TASK predicts that HgI3PZn2 (#6) has a CBM effective mass of 0.26 m_0.
r²SCAN gives AuH2K (#166) a CBM effective mass of 0.54 m_0.
AM05 predicts that MgSb2Sr2 (#36) has a CBM effective mass of 0.28 m_0.
PBEsol+D3(BJ) gives Cs4Au2SbAs (Amm2) a CBM effective mass of 0.35 m_0.
HSE predicts that Al4As2NP (#156) has a CBM effective mass of 0.17 m_0.
HISS predicts that Al4Pt4TaV3 (#215) has a CBM effective mass of 0.47 m_0.
r²SCAN predicts that Ag2BGaSSe3 (#1) has a CBM effective mass of 0.16 m_0.
GGA-PBEsol predicts that InSScSe3Zn (#1) has a CBM effective mass of 0.71 m_0.
HSE06+D3(BJ) gives InBiSe (P21/m) a CBM effective mass of 0.12 m_0.
r²SCAN gives ordered CsAlSe0.5S1.5 (#6) a CBM effective mass of 0.39 m_0.
DFT-LDA gives Pt2S6Ti (#12) (remark: doubtful) a CBM effective mass of 0.42 m_0.
TM predicts that ZnMoN2 (P63/mmc) has a CBM effective mass of 0.52 m_0.
r²SCAN predicts that potassium azide (#166) has a CBM effective mass of 1.04 m_0.
r²SCAN predicts that K2CrH5 (P4/mmm) (remark: not the ground state; doubtful) has a CBM effective mass of 0.77 m_0.
HSE12 gives Mg4SSeTe2 (P3m1) a CBM effective mass of 0.24 m_0.
SG4 predicts that Au2Ca5O8 (#139) has a CBM effective mass of 0.54 m_0.
vdW-DF-cx gives Cu3GaLa2O6 (#12) a CBM effective mass of 0.85 m_0.
HSE predicts that ordered Hg0.5Zn0.5S0.25Te0.5Se0.25 (#6) has a CBM effective mass of 0.08 m_0.
DFT-LDA gives SeTe5Zn6 (#156) a CBM effective mass of 0.11 m_0.
optB88-vdW predicts that ISSc (#166) has a CBM effective mass of 2.16 m_0.
BEEF-vdW predicts that ordered InP0.8Sb0.2 (#82) has a CBM effective mass of 0.03 m_0.
r²SCAN predicts that Ge4Pb3S3Se4 (#160) has a CBM effective mass of 0.31 m_0.
optB86b-vdW gives ordered BeMgSe0.5Te1.5 (#160) a CBM effective mass of 0.38 m_0.
TASK gives Al5AsGaP5 (#8) (remark: doubtful) a CBM effective mass of 0.33 m_0.
GGA-PBEsol predicts that La3LuS6 (#156) has a CBM effective mass of 0.76 m_0.
r²SCAN gives Pb2AlNbO6 (Pmm2) (remark: doubtful) a CBM effective mass of 1.01 m_0.
LMBJ gives magnesium indium sulfide (#111) a CBM effective mass of 0.31 m_0.
GGA-PBEsol gives VCoSi (F-43m) a CBM effective mass of 0.33 m_0.
WC predicts that CaMgSe2 (#166) has a CBM effective mass of 0.42 m_0.
optB88-vdW predicts that CdNaTe2Tl (#12) has a CBM effective mass of 0.26 m_0.
r²SCAN predicts that ordered Cs1.5Rb0.5PdTe0.5Se1.5 (#1) (remark: doubtful) has a CBM effective mass of 0.79 m_0.
optB86b-vdW predicts that AgAlS2Se2Zn2 (#42) has a CBM effective mass of 0.15 m_0.